First-principles data

formula	space group	system	theory	remark	overall reaction energy per atom removed [eV]
amorphous form of HfOF₂	-	reaction Hf* + 4 F* + TMEDA(g) → Hf vacancy + HfF4(TMEDA)(g) (TMEDA = tetramethylethylenediamine) at a top Hf atom (originally bonded to 6 F), 1.39 nm² cell	r2SCAN+rVV10	not checked against measurements; one site of one small amorphous model	0.79
bulk solid phase of LaCl₃	P63/m	etch reaction LaCl3(s) + iPrOH(g) → LaCl2(OiPr)(g) + HCl(g)	rev-vdW-DF2//r2SCAN+rVV10	only r2SCAN+rVV10 has a lab check's verdict	3.51
bulk Cu2O	Pn-3m	etch reaction 1/2 Cu2O(s) + CF3COOH(g) → Cu(CF3COO)(g) + 0.5 H2O(g)	r2SCAN+rVV10	-	2.56
(001) SnF₄ surface	-	reaction Sn* + 4 F* + 3 H(Me2amd)(g) → Sn vacancy + SnF(Me2amd)3(g) + 3 HF(g) (Me2amd = N,N'-dimethylacetamidinate) at a top Sn atom (originally bonded to 6 F), 1.65 nm² cell	ωB97M-V//r2SCAN+rVV10	r2SCAN+rVV10 missed its lab check on which materials etch	4.22
(111) CaF₂ surface	-	reaction Ca* + 2 F* + 2 PMe3(g) → Ca vacancy + CaF2(PMe3)2(g) at a top Ca atom (originally bonded to 7 F), 1.52 nm² cell	rev-vdW-DF2//r2SCAN+rVV10	not checked against measurements	4.43
bulk solid phase of MgF₂	P42/mnm	etch reaction MgF2(s) + C2H6(g) → MgF(C2H5)(g) + HF(g)	RPBE//r2SCAN+rVV10	only r2SCAN+rVV10 has a lab check's verdict	5.12
F-covered bixbyite In₂O₃(111) with 3.4 F atoms per nm²	-	reaction In* + 3 F* + 2 THF(g) → In vacancy + InF3(THF)2(g) at a top In atom (originally bonded to 3 O and 3 F), 1.78 nm² cell	HSE06-D3(BJ)//r2SCAN+rVV10	not checked against measurements	4.01
(01-12) face of α-AlF₃ after addition of one AlF₃ formula unit	-	reaction Al* + 3 F* + 2 NH3(g) → AlF(NH2)2(g) + 2 HF(g) at the added Al atom (originally bonded to 5 F), 1.92 nm² cell	RPBE//r2SCAN+rVV10	r2SCAN+rVV10 missed its lab check on which materials etch	3.68
(111) BaF₂ surface	-	reaction Ba* + 2 F* + 2 CH4(g) → Ba vacancy + Ba(CH3)2(g) + 2 HF(g) at a top Ba atom (originally bonded to 7 F), 1.48 nm² cell	rev-vdW-DF2//r2SCAN+rVV10	r2SCAN+rVV10 missed its lab check on which materials etch	11.19
ScF3(100) at its fivefold site	-	reaction Sc* + 3 F* + 3 CF3COOH(g) → Sc vacancy + Sc(CF3COO)3(g) + 3 HF(g) at a top Sc atom (originally bonded to 5 F), 1.62 nm² cell	RPBE//r2SCAN+rVV10	r2SCAN+rVV10 missed its lab check on which materials etch; includes a rearrangement of the surface; the vacancy's form may be peculiar to r2SCAN+rVV10	4.86
bulk solid phase of LiF	Fm-3m	etch reaction LiF(s) + CF3COOH(g) → Li(CF3COO)(g) + HF(g)	ωB97M-V//r2SCAN+rVV10	only r2SCAN+rVV10 has a lab check's verdict	2.31
β-ZrF₄(100) + 1 ZrF₄ unit	-	reaction Zr* + 4 F* + 4 HI(g) → ZrI4(g) + 4 HF(g) at the added Zr atom (originally bonded to 6 F), 1.54 nm² cell	r2SCAN+rVV10	this method missed its lab check on which materials etch	3.18
bulk solid phase of MgO	Fm-3m	etch reaction MgO(s) + 2 HCl(g) + THF(g) → MgCl2(THF)(g) + H2O(g)	rev-vdW-DF2//r2SCAN+rVV10	only r2SCAN+rVV10 has a lab check's verdict	0.07
(10-14) MnCl₂ surface	-	reaction Mn* + 2 Cl* + HNMe2(g) → Mn vacancy + MnCl(NMe2)(g) + HCl(g) at a top Mn atom (originally bonded to 5 Cl), 1.58 nm² cell	ωB97M-V//r2SCAN+rVV10	r2SCAN+rVV10 missed its lab check on which materials etch	4.50
chlorinated (-111)-oriented slab of monoclinic HfO₂ with 9.2 × 10¹⁴ chlorine atoms per cm²	-	reaction Hf* + 4 Cl* + CF3COOH(g) → Hf vacancy + HfCl3(CF3COO)(g) + HCl(g) at a top Hf atom (originally bonded to 4 O and 3 Cl), 1.31 nm² cell	rev-vdW-DF2//r2SCAN+rVV10	r2SCAN+rVV10 missed its lab check on which materials etch; includes the strain of a crowded layer; may include a rearrangement of the surface	0.98
amorphous ZrF4	-	reaction Zr* + 4 F* + 2 NH3(g) → Zr vacancy + ZrF4(NH3)2(g) at a top Zr atom (originally bonded to 6 F), 1.39 nm² cell	RPBE//r2SCAN+rVV10	not checked against measurements; one site of one small amorphous model	0.19
bare CaO(100) surface	-	reaction Ca* + 2 HCl(g) + pyridine(g) → Ca vacancy holding 2 H + CaCl2(py)(g) (py = pyridine) at a top Ca atom (originally bonded to 5 O), 1.37 nm² cell	rev-vdW-DF2//r2SCAN+rVV10	not checked against measurements	-0.99
bulk solid phase of CoO	Fm-3m	etch reaction CoO(s) + 2 HCl(g) + PMe3(g) → CoCl2(PMe3)(g) + H2O(g)	r2SCAN+rVV10	another spin state is close in energy	-0.80
fluorinated (-111)-oriented slab of monoclinic HfO₂ with 18.3 × 10¹⁴ fluorine atoms per cm²	-	reaction Hf* + 4 F* + 3 HBr(g) → Hf vacancy + HfFBr3(g) + 3 HF(g) at a top Hf atom (originally bonded to 6 F; already out on the surface, 6.3 Å from its lattice site), in a rebuilt form of the surface, 1.31 nm² cell	rev-vdW-DF2//r2SCAN+rVV10	r2SCAN+rVV10 missed its lab check on which materials etch; the surface has many rebuilt forms, and lower ones may exist; the surface is metastable, as it has a lower form	2.68
bulk solid phase of PbF₂	Fm-3m	etch reaction PbF2(s) + 2 C2H6(g) → Pb(C2H5)2(g) + 2 HF(g)	HSE06-D3(BJ)//r2SCAN+rVV10	only r2SCAN+rVV10 has a lab check's verdict	5.36
bulk solid phase of FeCl₂	C2/m	etch reaction FeCl2(s) + HI(g) → FeClI(g) + HCl(g)	rev-vdW-DF2//r2SCAN+rVV10	only r2SCAN+rVV10 has a lab check's verdict	1.79
bulk solid phase of InF₃	R-3c	etch reaction InF3(s) + 2 Hdmae(g) → InF(dmae)2(g) + 2 HF(g) (dmae = 2-dimethylaminoethoxide)	ωB97M-V//r2SCAN+rVV10	only r2SCAN+rVV10 has a lab check's verdict	2.16
(10-14) CoCl₂ surface	-	reaction Co* + 2 Cl* + Hdmae(g) → Co vacancy + CoCl(dmae)(g) + HCl(g) (dmae = 2-dimethylaminoethoxide) at a top Co atom (originally bonded to 5 Cl), 1.49 nm² cell	ωB97M-V//r2SCAN+rVV10	r2SCAN+rVV10 missed its lab check on which materials etch; its electronic state is in doubt	3.07
NiCl2(10-14) with one added NiCl2 unit	-	reaction Ni* + 2 Cl* + H2(g) → NiHCl(g) + HCl(g) at the added Ni atom (originally bonded to 4 Cl), 1.44 nm² cell	r2SCAN+rVV10	this method missed its lab check on which materials etch	3.04
bulk solid phase of ZnCl₂	Pna21	etch reaction ZnCl2(s) + 2 pyridine(g) → ZnCl2(py)2(g) (py = pyridine)	ωB97M-V//r2SCAN+rVV10	only r2SCAN+rVV10 has a lab check's verdict	-0.54
CuCl(110)	-	reaction Cu* + Cl* + CF3COOH(g) → Cu vacancy + Cu(CF3COO)(g) + HCl(g) at a top Cu atom (originally bonded to 3 Cl), 1.60 nm² cell	ωB97M-V//r2SCAN+rVV10	r2SCAN+rVV10 missed its lab check on which materials etch; the whole slab distorted, so it may not be the real surface	3.29
bulk solid phase of Al₂O₃	R-3c	etch reaction 1/2 Al2O3(s) + 3 HCl(g) + en(g) → AlCl3(en)(g) + 1.5 H2O(g) (en = ethylenediamine)	rev-vdW-DF2//r2SCAN+rVV10	only r2SCAN+rVV10 has a lab check's verdict	-0.53
bulk solid phase of GaF₃	R-3c	etch reaction GaF3(s) + 2 H2O(g) → GaF(OH)2(g) + 2 HF(g)	HSE06-D3(BJ)//r2SCAN+rVV10	only r2SCAN+rVV10 has a lab check's verdict	2.88
Fe(s)	Im-3m	etch reaction Fe(s) + Hhfac(g) → Fe(hfac)(g) + 0.5 H2(g)	r2SCAN+rVV10	another spin state is close in energy	2.74
bulk solid phase of CdF₂	Fm-3m	etch reaction CdF2(s) + 2 H2(g) → CdH2(g) + 2 HF(g)	r2SCAN+rVV10	-	3.78
(111) SrF₂ surface	-	reaction Sr* + 2 F* + 2 pyridine(g) → Sr vacancy + SrF2(py)2(g) (py = pyridine) at a top Sr atom (originally bonded to 7 F), 1.29 nm² cell	HSE06-D3(BJ)//r2SCAN+rVV10	not checked against measurements	4.82
bulk solid phase of CrF₃	R-3c	etch reaction CrF3(s) + HCl(g) → CrF2Cl(g) + HF(g)	ωB97M-V//r2SCAN+rVV10	only r2SCAN+rVV10 has a lab check's verdict	3.55